Calculated properties

MgBeTe₂ [#31] was studied in r2SCAN+rVV10, where its rms vibrational amplitude of magnesium along a single axis at T = 298 K equals 0.126 Å, its rms vibrational amplitude of beryllium along a single axis at T = 298 K equals 0.115 Å and its rms vibrational amplitude of tellurium along a single axis at T = 298 K equals 0.106 Å.
Within r2SCAN + spin-orbit coupling, La₂Fe₃Co [#166] is found to have a magnetic anisotropy constant K of -0.39 MJ/m³ and a magnetic anisotropy ΔE of -0.065 meV per magnetic atom.
Within r2SCAN + spin-orbit coupling, Ba₈In₈O₁₉ [#8] (remark: The holes are so heavy that they may hop rather than move in bands, which the calculation assumes) is found to have an intrinsic conductivity normalised by the scattering time τ along the axis of highest σ at 900 K of 0.00013 ×10¹⁸ per Ω m s, an undoped σ/τ along the second-best conducting axis at 900 K of 7.3e-05 ×10¹⁸ per Ω m s and a smallest principal value of intrinsic σ/τ at 900 K of 6.6e-05 ×10¹⁸ per Ω m s.
Within DFT (r2SCAN), ScIr₂Ga₂ [#127] is found to have a magnitude of C_Q(Ir) of 363 MHz and a highest nuclear quadrupole resonance frequency of iridium of 183 MHz.
AgAlGeSe₄ [#82] was studied in r2SCAN+rVV10, where its rms thermal displacement of Se atoms parallel to c at 298 K equals 0.124 Å and its root-mean-square displacement of selenium perpendicular to the c axis at 298 K equals 0.112 Å.
Nb2Co2Zn [P4/mbm] was studied in DFT (r2SCAN) (remark: The state that began with all its spins parallel has moments of quite other sizes, and lies 31 meV per spin above this order in r2SCAN, which is far less than in the model. So its spins don't follow the model, and none of these values can be relied on), where its θ_CW equals -205 K, its bandwidth of spin-wave excitations equals 546 meV, its maximum magnon velocity equals 180 km/s and its slowest magnon speed equals 62 km/s.
HgBe₂In₂Cl₆ [#2] was studied in r2SCAN+rVV10, where its main component V_zz of the EFG tensor at In equals -5.47 ×10²¹ V/m².
Within DFT (r2SCAN), Pt₃GaB [#155] is found to have a main component V_zz of the EFG tensor at Pt of 9.05 ×10²¹ V/m² and an EFG asymmetry parameter η at the Pt site of 0.68.
A substitutional Cd impurity at the Ag site (Cd_Ag) in Ag₂PO₃F (silver fluorophosphate) [#15] (4a site, fractional coordinates 0, 0, 0, growth limit where the defect forms most readily) was studied in r2SCAN with HSE06 band edges (remark: further charges may be stable), where its ΔE_f(q = +1) with the Fermi energy at the VBM equals -0.73 eV.
cubic CuBr(100)/tetragonal ZnSnP₂(100), lattice match 2 was studied in r2SCAN+rVV10 (remark: not checked against measurements), where its VBM of CuBr relative to ZnSnP₂ equals 0.84 eV and its CBM of CuBr relative to ZnSnP₂ equals 0.41 eV.
Nb₂O₅ (diniobium pentoxide) [#19] was studied in DFT (r2SCAN), where its rms displacement of Nb along the a axis at 298 K equals 0.076 Å, its root mean square displacement (RMSD) of Nb along the crystallographic b axis at 298 K equals 0.075 Å, its rms thermal displacement of Nb atoms parallel to c at 298 K equals 0.071 Å, its rms displacement of O along the a axis at 298 K equals 0.106 Å, its root mean square displacement (RMSD) of O along the crystallographic b axis at 298 K equals 0.092 Å and its rms thermal displacement of O atoms parallel to c at 298 K equals 0.098 Å.
YFe4Ge2 [P42/mnm] was studied in r2SCAN + spin-orbit coupling, where its orbital moment per Y atom (M ∥ c) equals -0.015 Bohr magnetons, its orbital moment per Fe atom (M ∥ c) equals 0.062 Bohr magnetons, its Y orbital magnetic moment (spin quantization axis along a) equals -0.015 Bohr magnetons and its Fe orbital magnetic moment (spin quantization axis along a) equals 0.067 Bohr magnetons.
The 193Ir Mössbauer parameters of TaNiIr₂ [#123] was studied in DFT (r2SCAN), where its Mössbauer quadrupole splitting of iridium equals 2.24 mm/s, its main component V_zz of the EFG tensor at Ir equals 14.4 ×10²¹ V/m² and its EFG asymmetry parameter η at the Ir site equals 0.23.
CoRh₆Pt₅ [#71] was studied in r2SCAN + spin-orbit coupling, where its magnetic anisotropy constant K equals 0.51 MJ/m³, its magnetic anisotropy ΔE equals 0.55 meV per magnetic atom, its μ₀H_a equals 3.1 T, its magnetic hardness parameter κ equals 1.91 and its BH_max limit equals 35 kJ/m³.
Within r2SCAN+rVV10, K₃PrBi₂Se₆ [#12] (remark: 4f levels left out) is found to have a bandgap calculated with spin–orbit coupling (SOC) of 1.72 eV and a computed lowest direct energy gap with spin–orbit effects of 1.81 eV.
Within DFT (r2SCAN), 8H-carborundum [#186] (remark: signs depend on the cell's orientation) is found to have an electro-optic tensor element r33 of -0.39 pm/V.